Calculated properties

| Compound | Space group | Functional | Bulk modulus B [GPa] |
|---|---|---|---|
| LaRu<sub>3</sub>C | Pm-3m | r²SCAN+rVV10 | 214 |
| NiReO4 | P2/c | r²SCAN | 174 |